DFT results

- titanium orthosilicate (TiSiO4) (P2): r²SCAN (remark: doubtful: it includes the strain energy of another functional's geometry) formation enthalpy -3.04 eV/atom
- HfMo2N3 (Cm): GGA-PBE formation enthalpy -0.77 eV/atom
- Ag3In3Mg2 (P-6m2): PET-OMat-S (machine-learned potential) formation enthalpy -0.10 eV/atom
- Ru2TiW (P4/mmm): DFT-LDA (remark: doubtful: it includes the strain energy of another functional's geometry) formation enthalpy -0.27 eV/atom
- CdPb3Se6Sn2 (Cmmm): GGA-PBEsol formation enthalpy -0.48 eV/atom
- CoIrSi2 (P2_1): GGA-PBEsol formation enthalpy -0.67 eV/atom
- ordered GaSe0.5S0.5 (P-6m2): revPBE+D3(BJ) formation enthalpy -0.65 eV/atom
- Co2NiPt (P4/mmm): GGA-PBEsol formation enthalpy -0.06 eV/atom
- Cl2LiN2Sc (P2_1/c): GGA-PBE formation enthalpy -1.26 eV/atom
- FeCoPt2 (Cmmm): PET-OMat-S (machine-learned potential) formation enthalpy -0.18 eV/atom
- AlCHfNb (P-3m1): GGA-PBEsol formation enthalpy -0.66 eV/atom
- Al4AsPSb2 (Pm): PET-MAD-S 1.6 (machine-learned potential) formation enthalpy -0.43 eV/atom
- Ni2CuSn (F-43m): revPBE formation enthalpy -0.04 eV/atom
- Ba2SrZr3O9 (P4/mmm): GGA-PBEsol formation enthalpy -3.38 eV/atom
- ordered SrHf0.5Ti0.5O3 (I4/m): GGA-PBEsol formation enthalpy -3.37 eV/atom
- ordered MoS0.5Se1.5, sheet: DFT-LDA formation enthalpy -0.78 eV/atom
- Ba2CeMoO6 (P4/mmm): GGA-PBEsol formation enthalpy -2.78 eV/atom
- SrCaF4 (Imma): PET-MAD-S 1.6 (machine-learned potential) formation enthalpy -4.26 eV/atom
- AgCuPdSn (Pm): SevenNet-0 (machine-learned potential) formation enthalpy -0.19 eV/atom
- AlC2Nb (P4/mmm): GGA-PBEsol formation enthalpy -0.08 eV/atom
- ordered W0.5Mo0.5Se2, sheet: DFT-LDA (remark: doubtful: it includes the strain energy of another functional's geometry) formation enthalpy -0.63 eV/atom
- ordered Cs0.5Na0.5I (P-3m1): r²SCAN formation enthalpy -1.71 eV/atom
- Se5TaV (P2/m): GGA-PBEsol formation enthalpy -0.30 eV/atom
- GaInNSb (Pmm2): optB88-vdW (remark: doubtful: it includes the strain energy of another functional's geometry) formation enthalpy 0.11 eV/atom